Computed values

Task: estimate the revTPSS result for ZnPb2WO5 (P3m1) (remark: doubtful: it includes the strain energy of another functional's geometry).
Answer: formation energy -0.97 eV/atom

Task: estimate the DFT-LDA result for In₈SSe₇ (P3m1).
Answer: formation energy -0.51 eV/atom

Q: What does MACE-MPA-0+D3(BJ) (machine-learned potential) give for AlGa₂InS₆ (Cm)?
A: The formation energy is -0.83 eV/atom.

Q: What does AM05 give for IrFe2Pt (P4/mmm) (remark: doubtful: it includes the strain energy of another functional's geometry)?
A: The formation energy is -0.11 eV/atom.